Computed values

Within r2SCAN, pabstite (BaO9Si3Sn) is found to have a B_0 of 119 GPa. O7P2VZn (P-1, no. 2) was studied in r2SCAN+U, where its B_0 equals 82 GPa. Within r2SCAN, CaLaMg6 (Amm2, no. 38) is found to have a B_0 of 33 GPa. ZrTiCN (R3m) was studied in r2SCAN, where its B_0 equals 256 GPa. Within r2SCAN, Au2Mg5 (Ibam, no. 72) is found to have a B_0 of 66 GPa. Within r2SCAN+rVV10, BaAg2BiP (P4/nmm) is found to have a B_0 of 63 GPa. Within r2SCAN, Sc5O7 (C2/m) is found to have a B_0 of 193 GPa. Within r2SCAN, BaK2Mo2O8 (R-3m, no. 166) is found to have a B_0 of 40 GPa. Li(NH3)B3H8 (Cc) was studied in r2SCAN+rVV10, where its B_0 equals 10 GPa. Cs2F6GaLi (P-3m1, no. 164) was studied in r2SCAN, where its B_0 equals 29 GPa. Within r2SCAN, strontium orthogermanate (P2_1/m, no. 11) is found to have a B_0 of 63 GPa. Cs3F9Fe2 (P6_3/mmc, no. 194) was studied in r2SCAN+U, where its B_0 equals 25 GPa. Within r2SCAN+rVV10, La3P2S (Immm, no. 71) is found to have a B_0 of 82 GPa. B2CrMo (I-4m2, no. 119) was studied in r2SCAN, where its B_0 equals 274 GPa. Within r2SCAN+rVV10, Ir3La8PtTe4 (R-3m, no. 166) is found to have a B_0 of 68 GPa. Within r2SCAN+rVV10, AgLaSe3Sn (P2_1/m, no. 11) is found to have a B_0 of 42 GPa. Within r2SCAN, TiTa2Nb5 (I4/mmm) is found to have a B_0 of 163 GPa. Within r2SCAN, YCu3Ga2 (Cmmm) is found to have a B_0 of 116 GPa. Within r2SCAN, LaO6TiV (P3, no. 143) is found to have a B_0 of 132 GPa. Within r2SCAN+U, Ag2F7FeMg (Imma, no. 74) is found to have a B_0 of 79 GPa. ordered LaTe0.75S0.25 (R-3m, no. 166) was studied in r2SCAN+rVV10, where its B_0 equals 65 GPa. CuLa8Rh5 (I-4, no. 82) was studied in r2SCAN, where its B_0 equals 57 GPa. Within r2SCAN+rVV10, CH3N2ORb (Pbca, no. 61) is found to have a B_0 of 26 GPa. Within r2SCAN+rVV10, Ba6NPSb2 (P2_1/c, no. 14) is found to have a B_0 of 34 GPa.